Within r2SCAN+U+rVV10, monoclinic Fe3(PO4)(OH)6·3H2O (space group C2/m, #12) is found to have an E_f of -1.4 eV per atom. monoclinic Mo2FeAl8 (space group C2/m, #12) was studied in r²SCAN, where its largest atom-resolved magnetic moment equals 2.16 Bohr magnetons, its μ0M equals 0.00 T, its magnitude of the spin polarization at the Fermi level equals 0.00 % and its ferromagnetic stabilization energy relative to the lowest competing magnetic order equals -11 meV per magnetic atom. Within r²SCAN, rhombohedral ScRh3O6 (space group R-3, #148) is found to have a volume of 11 Å^3/atom. A (0001) slab of trigonal Na2SiH6 (space group P-3m1, #164) was studied in r²SCAN, where its VBM depth below vacuum equals 4.0 eV. Within r2SCAN+U, LiMgNiFeO4 (space group I-4m2) is found to have a modulus of rigidity of 111 GPa and an elastic modulus of 274 GPa. When CaCl2 (Pnnm) is measured, the band gap is 10.5 eV (single crystal, XPS and quantum yield). Within HSE06, cubic calcium dichloride (CaCl2) (space group Fm-3m, #225) is found to have a calculated energy band gap of 6.3 eV. Within r²SCAN, Cu2HgO3 (space group C2/c) is found to have a largest atom-resolved magnetic moment of 0.60 Bohr magnetons, a μ0M of 0.00 T and a ferromagnetic stabilization energy relative to the lowest competing magnetic order of -41 meV per magnetic atom. ScInHfS5 (space group I41md) was studied in r2SCAN+rVV10, where its E_f equals -1.6 eV per atom. Within r²SCAN, tetragonal FeSiP (space group P4/nmm, #129) (remark: the magnetic order is undecided) is found to have a net magnetization of 0.0 μ_B/atom. orthorhombic LiV4Co2B12 (space group Immm, #71) was studied in r²SCAN, where its volume equals 8 Å^3/atom. Within r²SCAN, trigonal BaRu2O5 (space group P-3m1, #164) is found to have an E_f of -1.7 eV per atom. triclinic MnRhZrO5 (space group P-1, #2) was studied in r2SCAN+U, where its largest atom-resolved magnetic moment equals 3.73 Bohr magnetons, its μ0M equals 0.27 T, its magnitude of the spin polarization at the Fermi level equals 100 % and its ferromagnetic stabilization energy relative to the lowest competing magnetic order equals -5 meV per magnetic atom. Within r²SCAN, orthorhombic Al3B8 (space group Immm, #71) is found to have a theoretical density of 2.83 g/cm3, a cohesive energy per atom of 5.48 eV per atom and a Fermi-level density of states of 0.163 per eV per atom. Ba2ZnZrS5 (space group Cmcm) was studied in r²SCAN, where its net magnetization equals 0.0 μ_B/atom. orthorhombic Cd3BeTe4 (space group Cmc2_1, #36) was studied in HSE06, where its calculated energy band gap equals 2.0 eV. Measurements on NdFeO3 (Pnma) find a saturation magnetisation of 0.006195 T (weak ferromagnetism of canted antiferromagnet). Measurements on NdFeO3 (orthorhombic perovskite, Pnma) find an ordered moment of 4.57 μB (powder, for Fe, neutron diffraction). rhombohedral neodymium ferrite (NdFeO3) (space group R-3c, #167) was studied in r2SCAN+U (remark: 4f moments left out), where its largest atom-resolved magnetic moment equals 3.92 Bohr magnetons, its μ0M equals 0.00 T and its ferromagnetic stabilization energy relative to the lowest competing magnetic order equals -252 meV per magnetic atom.